DFT results

[DFT (PBEsol)] hydroxylated monoclinic HfO2(-111), with 2.3 terminal OH and 2.3 bridging OH per nm², band of the bend of CH bonded to two C (mixed with the C-C stretch of CH bonded to two C; skeletal bend at C bonded to two C and N; the 2nd highest in wavenumber of 9 such; one mode per cell) at the reacting site after the step OH* + aniline → NHPh* + H2O, 1.3 nm² cell (remark: such values missed their lab check in r2SCAN+rVV10; the product may have lower forms): wave number (harmonic) = 1435 cm-1
[r²SCAN on r²SCAN+rVV10 geometries] pristine surface of amorphous InGaZnO₄, surface Zn atom (bonded to 3 O, and to C of the adsorbate; 1.7 Å below the adsorbate-free surface's top heavy atom) beside reacted AlMe3 (split into C2H6Al (on O and Zn) and CH3 (on In)), at a coverage of 0.86/nm² (remark: one small patch, and a learned potential made the glass; other products may be lower): Bader atomic charge q(Zn) in the electronic ground state = 1.25 e, Bader charge on core-ionised Zn, counting the hole's positive charge = 1.82 e
[PBE0-D3(BJ)] gas-phase reaction SiMe2(OMe)2 + HF → SiMeF(OMe)2 + CH4: ΔH_rxn at 298 K = -148.0 kJ mol⁻¹, ΔrS(298 K, 1 bar) = 2 J/(mol K)
[r²SCAN-D4//ωB97X-D3(BJ)] Cl-atom loss on electron ionization of gaseous GaCl(OH) (products: Ga(OH)⁺ + Cl + 2 e⁻) (remark: not checked against measurements): thermochemical onset at 0 K = 11.86 eV
[r²SCAN-D4//ωB97X-D3(BJ)] gaseous SnFI3, name: fluorotriiodotin (remark: not checked against measurements): ionization energy without geometry relaxation = 9.31 eV, adiabatic ionization energy = 9.38 eV, electron affinity E(optimized neutral) − E(optimized anion) = 2.92 eV
[DFT (PBEsol)] the asymmetric 43° grain boundary (-5 -3 4)/(0 -1 3) in θ-CuAl2 (remark: not checked against measurements): grain boundary formation energy = 0.47 J/m2
[r²SCAN+rVV10] wurtzite GaN containing 33.3 at.% yttrium relative to total cations, (0001) layer biaxially strained by +1%, one quasi-random Ga₃₂Y₁₆N₄₈ structure, one polar domain (remark: not checked against measurements): piezoelectric stress constant e33 = 2.04 C m⁻², piezoelectric stress constant e31 = -0.64 C m⁻², piezoelectric stress constant e15 = -0.31 C m⁻², e31,f = -1.75 C m⁻²
[DFT (r2SCAN)] β-N₄Si₃, (Ge_Si + C_Si) complex, charge state -2: Bader partial charge q on one nitrogen atom lying 0.6 Å from the defect center = -1.69 e, Bader partial charge q on one silicon atom lying 2.3 Å from the defect center = 3.10 e, Bader partial charge q on one nitrogen atom lying 2.3 Å from the defect center = -1.92 e, Bader partial charge q on one nitrogen atom lying 2.6 Å from the defect center = -2.24 e, Bader charge on a single N atom at 2.7 Å from the defect centre, the lower of 2 distinct values there = -2.10 e, partial charge q from Bader analysis of one N atom 2.7 Å away from the defect center, the higher in signed value of 2 types there = -1.91 e
[PBEsol + Boltzmann transport with a constant mean free path] Zr2CuSi4 (space group Cmcm), r2SCAN structure, axes c < a < b (remark: the same calculation in r2SCAN missed its lab check; so anisotropic that a polycrystal's value can lie far from the mean): Hall carrier density at 295 K from the absolute value of the average Hall coefficient = 0.928 ×10²² cm⁻³, μ_H/λ at 295 K (mean free path λ in nm) = 2.82 cm2/V·s
[PBE0-D3(BJ)//ωB97X-D3(BJ)] gas-phase ion-pair formation e⁻ + Ir(EtCp)2 → Ir(EtCp)⁺ + EtCp⁻ + e⁻ (remark: not checked against measurements): thermochemical onset at 0 K = 9.20 eV
[DFT (r2SCAN)] CaF₂ (space group Fm-3m), fluorite structure, uniaxial tension along [100], all other stress components relaxed (remark: past the first instability in r2SCAN): ε_trans along [010] at ε_axial = +27.5% = -2.7 %, ε_trans along [010] at ε_axial = +30% = -2.6 %, ε_trans along [010] at ε_axial = +32.5% = -2.4 %, ε_trans along [010] at ε_axial = +35% = -2.1 %, ε_trans along [010] at ε_axial = +37.5% = -1.8 %, ε_trans along [010] at ε_axial = +40% = -1.5 %
[HSE06 ΔSCF on r²SCAN+rVV10 geometries] fully CH₃-functionalized Si(111), one CH₃ per top-layer atom, O atom (in CO2; bonded to C) of reacted CO2 (turned into C2H3O2 (with CH3 from the slab, on Si)), at a coverage of 0.87/nm² (remark: not checked against measurements; other products may be lower; less sure, as electrons probably drifted into a level that the hole pulls down): chemical shift ΔE_b of the oxygen 1s binding energy relative to oxygen bonded to carbon in CO₂ vapour = -5.67 eV
[PBEsol on r²SCAN geometries] single Mo interstitial in amorphous SiOₓ, x = 1.5, electron chemical potential at midgap (remark: not checked against measurements; the glass is a bond-switching model; no lower charge was tried): most stable charge state = 0.00 e
[RPBE//rev-vdW-DF2] dissociation of adsorbed SiCl₂ into SiCl* and Cl* on Si-terminated Mo₃Si(110) (remark: not checked against measurements): energy of reaction with all species adsorbed separately = -0.03 eV
[rev-vdW-DF2] the reaction CH3NH* → CH3N* + H* on Si-terminated ZrSi2(021) (axes c < a < b) (remark: this method missed its lab check): activation barrier relative to the adsorbed reactant = 1.23 eV
[rev-vdW-DF2//r²SCAN+rVV10] bare TiN(100) surface, reaction [C2H2N3]* + Ru(tmm)(CO)3 → [C2H2N3]Ru(tmm)(CO)2* + CO (Ru(tmm)(CO)3 = tricarbonyl(trimethylenemethane)ruthenium) at a full inhibitor layer of 1,2,4-triazole (bound by triazole → C2H2N3* + ½ H2; 5.6 per nm²), surface cell area 1.78 nm² (remark: not checked against measurements; its electronic state is in doubt): energy of the transition state with respect to the separated reactants = 0.69 eV, activation energy E_a referenced to the adsorbed state = 1.24 eV